Task: estimate the r2SCAN result for a Ga atom (neighbours O at 1.82, 1.83, 1.83 and 1.86 Å; nearest metal Ga at 3.00 Å; 4.67 Å from the defect) at an O vacancy holding one H (charge 0; as H on metal; the missing O was bonded to 3 Ga; nearest metals Ga at 1.9 Å, Ga at 2.0 Å, Ga at 2.4 Å, Zn at 2.9 Å and Zn at 3.4 Å) in a-GaZnO (Ga:Zn = 1:1) (remark: not checked against measurements; a learned potential made the glass; it may ionize in a larger cell; this method's Ga and In couplings were 30 to 70% too small in two measured radicals; the isotropic part lacks core polarization; this form is never the stable one in HSE06).
Answer: ⁶⁹Ga isotropic hyperfine coupling constant 114 MHz, ⁶⁹Ga principal HFCC (smallest in magnitude) 111 MHz, gallium-69 principal hyperfine parameter A of intermediate magnitude 112 MHz and principal ⁶⁹Ga hyperfine coupling constant of largest magnitude 118 MHz